Simulation summary

crystal  symmetry  case  theory  remark  result
free-standing (110) slab of polar orthorhombic (Pca21) Hf₀.₅Zr₀.₅O₂ with 8 cation layers  -  polarization along c, alternating Hf and Zr planes, 1 O per 37 Å² cell on each surface replaced by 2 Cl each  r²SCAN+rVV10  not checked against measurements  surface energy (mean of both faces, relative to the crystal and free HCl and H2O at 0 K) 0.74 J/m2; energy with respect to the bulk monoclinic (P21/c) phase and isolated HCl and H₂O molecules at 0 K 251.0 meV per cation; bulk energy of the parent phase with respect to monoclinic P21/c bulk 39.3 meV per cation; energy of the exchange reaction between the bare film and HCl, evolving H₂O, per O replaced by 2 Cl (negative if exothermic) -2.817 eV; magnitude of the vacuum-level step across the film 0.00 eV; ionisation potential shift relative to the clean slab (measured from the bulk valence band maximum, averaged over the two faces) 2.72 eV
suspended 4-cation-layer-thick TiO₂ membrane cut parallel to the (101) plane of anatase (I41/amd)  -  double-sided adsorption, 1 NH₃ per side per (2×1) cell of 39 Å²  one-shot HSE06 on r²SCAN+rVV10 orbitals and geometries  not checked against measurements  surface energy (mean of both faces, relative to the crystal and free NH3 at 0 K) 0.20 J/m2; mean NH₃ uptake energy per molecule, relative to the adsorbate-free film (negative if downhill) -0.909 eV
isolated slab with 2 metal-atom layers built from bulk Fm-3m HfO₂ in the (111) orientation  -  adsorbate-free  HSE06 on r²SCAN+rVV10 geometries  not checked against measurements  surface energy (mean of both faces) 0.95 J/m2; energy difference E − Em (m: bulk monoclinic P21/c phase) 888.2 meV per cation; bulk energy of the parent phase with respect to monoclinic P21/c bulk 237.2 meV per cation; magnitude of the vacuum-level step across the film 0.00 eV
scandium monosilicide  Cmcm  (201) surface, axes: 4.0 × 9.9 × 3.7 Å  rev-vdW-DF2  not checked against measurements  surface energy 1.81 J/m2